LC-ωPBE-D3(BJ)/SMD//B3LYP-D4 run on F⁻-induced Si–N bond scission in the SiCN model cluster SiF₃-N(CH₃)SiH₃ in water, 3 further explicit waters, etchant at 1 mol/L, associative path (remark: this method missed its lab check; no saddle was found, so a constrained structure stands in for it; in ωB97M-V/SMD it lies below a neighboring minimum, so is no barrier from that side) finished: Gibbs energy of the first transition state relative to the separated reactants (Si-F forms, 25 °C) = 34.5 kJ/mol
r2SCAN-D4/SMD//B3LYP-D4 run on the aqueous cleavage of the Ge-O bond of Ge(OH)3-OSiH3 (a cluster model of SiGe's oxide) by water, 6 further explicit waters, in pure water, associative path (remark: this method missed its lab check; in ωB97M-V/SMD it lies below a neighboring minimum, so is no barrier from that side) finished: Gibbs energy of the first transition state relative to the separated reactants (Ge-O forms, 25 °C) = 17.4 kJ/mol, Gibbs energy of the second transition state relative to the separated reactants (H transfer, 25 °C) = 14.3 kJ/mol
ωB97M-V/C-PCM//B3LYP-D4 run on oxidative attack of Br₂ on the Al–P bond of the AlCl₂(H₂O)–PH₂ cluster model of AlP in water, 3 further explicit waters, etchant at 1 mol/L, multistep oxidation (remark: this method missed its lab check; no saddle was found, so a constrained structure stands in for it; includes the metal's uptake of water; the metal may hold too few waters) finished: Gibbs energy of the first transition state relative to the separated reactants (P-Br forms and Br-Br breaks, 25 °C) = -8.5 kJ/mol
ωB97M-V/SMD//B3LYP-D4 run on W–O bond cleavage in WO₂(OH)-OWO₂OH (a cluster model of WO₃) by HF₂⁻ in aqueous solution, 1 further explicit water, etchant at 1 mol/L, a path on which the metal first binds the new group (remark: this method missed its lab check; the vibrations don't confirm a saddle; includes the metal's uptake of water; the metal may hold too few waters; with so few waters the separated reactants lie too high, so the etchant seems too reactive; forms with a further bridge, which can be much lower, were left out) finished: Gibbs energy of the first transition state relative to the separated reactants (W-F forms and H transfer, 25 °C) = -7.6 kJ/mol